{"formula": "Ti2AlC MAX phase", "case": "Mo substitutional on Ti (MoTi), 1 in 16", "xc": "MS-B86bl", "near-Fermi-level density of states (DOS, window half-width ≈ 0.4 eV) [states/eV per atom]": 0.386}
{"formula": "orthorhombic BaAu2SiSe4", "sg": "#23", "case": "(001) slab, 12.4 Å film", "xc": "PBEsol", "VBM depth below vacuum [eV]": 4.93}
{"formula": "cubic MgInBi", "sg": "#216", "case": "(110) slab, 5.0 Å film", "xc": "r2SCAN", "mean nearest-neighbor separation [Å]": 2.939, "distance between the top and bottom atomic planes of the slab [Å]": 3.420, "minimum nearest-neighbour distance [Å]": 2.866}
{"formula": "hexagonal La3Pt2CuIn3", "sg": "#189", "case": "(10-10) slab, 13.3 Å film", "xc": "r2SCAN", "E_surf [J m⁻²]": 1.17}
{"formula": "cubic TaCoNiAl", "sg": "#216", "case": "(110) slab, 4.2 Å film", "xc": "LDA", "remark": "doubtful: it includes the strain energy of another functional's geometry", "E_surf [J m⁻²]": 2.34}
{"formula": "monoclinic RhTeCl", "sg": "#12", "xc": "HSE06+D3(BJ)", "remark": "doubtful", "conduction-band effective mass [mₑ]": 0.46}
{"formula": "monoclinic Ti3Ta3Ge4", "sg": "#5", "case": "neutral Ge antisite on the Ta site (GeTa) (6-fold site), 30-atom cell, from the pure elements", "xc": "r²SCAN+SOC", "remark": "doubtful: it includes the strain energy of another functional's geometry", "energy of formation [eV]": 3.44}
{"formula": "monoclinic Sn3Ge7Si6", "sg": "#8", "case": "neutral Sn monovacancy (VSn) (site 3 of 3), 32-atom cell, from the pure elements", "xc": "r²SCAN+SOC", "remark": "doubtful: it includes the strain energy of another functional's geometry", "energy of formation [eV]": 1.67}
{"formula": "SrNi2In2", "sg": "C2/m", "case": "(110) surface, 11.4 Å film", "xc": "PBEsol+DMFT", "largest persistent d-electron local moment in the paramagnet [μB]": 0.098, "maximum short-time (τ = 0) d-shell moment [μB]": 0.958, "mass enhancement factor": 1.289}
{"formula": "cubic WO2 (tungsten dioxide)", "sg": "#225", "case": "Sc substitutional on W (ScW), 1 in 8", "xc": "r2SCAN", "unit-cell edge length a [Å]": 4.914, "average distance from the dopant site to its 8 nearest neighbors [Å]": 2.229, "relative change in mean atomic volume [%]": 0.653}
{"formula": "rhombohedral ScSiSe3", "sg": "#148", "case": "two-dimensional crystal, 4 layers", "xc": "r²SCAN+D3(BJ)", "computed electronic band gap [eV]": 1.50}
{"formula": "monoclinic Co11Pd3Ni2", "sg": "#6", "case": "neutral Co monovacancy (VCo) (site 11 of 11), 32-atom cell, from the pure elements", "xc": "MACE-MPA-0 (machine-learned potential)", "energy of formation [eV]": 1.46}
{"formula": "CsCl-type LaTl", "sg": "Pm-3m", "case": "(110) surface, 13.9 Å film", "xc": "LDA", "remark": "doubtful: it includes the strain energy of another functional's geometry", "E_surf [J m⁻²]": 0.92}
{"formula": "trigonal In2SnSiO6", "sg": "#157", "xc": "HLE16", "imaginary refractive index (193 nm)": 0.553, "direction-averaged n(0)": 1.844, "Δn (ne − no)": 0.147}
{"formula": "rhombohedral Mn3Ga4", "sg": "#166", "case": "neutral Mn monovacancy (VMn) (14-fold site), 28-atom cell", "xc": "PBEsol+DMFT", "largest persistent d-electron local moment in the paramagnet [μB]": 2.582, "maximum short-time (τ = 0) d-shell moment [μB]": 2.990}
{"formula": "orthorhombic TaPt2Pd", "sg": "#59", "case": "(001) slab, 14.5 Å film", "xc": "PBEsol", "work function Φ [eV]": 5.22}
{"formula": "Ca3Zn2Ge4", "sg": "C2/m", "case": "(010) surface, 8.4 Å film", "xc": "r2SCAN", "mean nearest-neighbor separation [Å]": 2.663, "distance between the top and bottom atomic planes of the slab [Å]": 6.689, "minimum nearest-neighbour distance [Å]": 2.459}
{"formula": "monoclinic Bi2InO4F", "sg": "#12", "case": "(010) slab, 6.8 Å film", "xc": "PBEsol", "E_surf [J m⁻²]": 0.80}
{"formula": "orthorhombic Zr2TiN", "sg": "#71", "xc": "MACE-MPA-0 (machine-learned potential)", "heat of formation [eV per atom]": -0.94}
{"formula": "monoclinic La3NPBi", "sg": "#11", "xc": "PET-OMat-S (machine-learned potential)", "G_VRH [GPa]": 24.12, "E_VRH [GPa]": 60.87, "νH": 0.262, "longitudinal wave velocity of the polycrystalline aggregate [km s⁻¹]": 3.553, "transverse elastic wave velocity in the polycrystal [km s⁻¹]": 2.019, "Debye temperature from elastic constants [K]": 211.9}
{"formula": "monoclinic Sc5Cu2", "sg": "#15", "xc": "HSE06", "near-Fermi-level density of states (DOS, window half-width ≈ 0.4 eV) [states/eV per atom]": 0.643}
{"formula": "TiSn3S6Se2", "sg": "R-3m", "case": "Te substituting for Se, 1 in 4", "xc": "r2SCAN", "unit-cell edge length a [Å]": 7.604, "unit-cell parameter c [Å]": 17.45, "average distance from the dopant site to its 3 nearest neighbors [Å]": 2.866, "relative change in mean atomic volume [%]": 1.857}
{"formula": "YCuAs2", "sg": "I4/mmm", "case": "(100) surface, 3.9 Å film", "xc": "r2SCAN", "mean nearest-neighbor separation [Å]": 2.550, "distance between the top and bottom atomic planes of the slab [Å]": 4.804, "minimum nearest-neighbour distance [Å]": 2.424}
{"formula": "Ca2ZnSn", "sg": "P4/mmm", "xc": "optB88-vdW", "near-Fermi-level density of states (DOS, window half-width ≈ 0.4 eV) [states/eV per atom]": 0.418}
{"formula": "tetragonal MgLa2Y", "sg": "#99", "case": "(110) slab, 5.2 Å film", "xc": "HISS", "remark": "doubtful: it includes the strain energy of another functional's geometry", "E_surf [J m⁻²]": 0.78}
{"formula": "tetragonal SnGe2N4", "sg": "#122", "case": "In substitutional on Sn (InSn), 1 in 4", "xc": "LDA", "net μ_spin per cell [μB]": 1, "maximum local spin moment [μB]": 0.109}
{"formula": "trigonal Al2GaB3N6", "sg": "#157", "case": "(10-10) slab, 8.6 Å film", "xc": "MACE-MPA-0 (machine-learned potential)", "E_surf [J m⁻²]": 0.65}
{"formula": "AlB2-type yttrium disilicide", "xc": "r2SCAN", "near-Fermi-level density of states (DOS, window half-width ≈ 0.4 eV) [states/eV per atom]": 0.501}
{"formula": "alpha-antimony tritelluride", "xc": "HSE06+D3(BJ)", "computed largest eigenvalue gap in the neighborhood of the Fermi level [eV]": 0.367, "computed ε(lowest unoccupied) − ε(highest occupied) [eV]": 0.367, "measured": "band gap 0.3 eV (300 K)"}
{"formula": "trigonal TaSn3S7Se", "sg": "#156", "case": "neutral Se antisite on the Sn site (SeSn) (site 3 of 3), 36-atom cell, from the pure elements", "xc": "r²SCAN+D3(BJ)", "energy of formation [eV]": 2.56}
{"formula": "Mg3Y3CuSi2", "sg": "P-62m", "case": "Lu substituting for Y, 1 in 9", "xc": "HSE06", "substitutional energy [eV]": 0.21}
{"formula": "tetragonal GeTe2 (germanium ditelluride)", "sg": "#122", "case": "B substitutional on Ge (BGe), 1 in 16", "xc": "r2SCAN", "remark": "doubtful: it includes the strain energy of another functional's geometry", "substitutional energy [eV]": 1.75}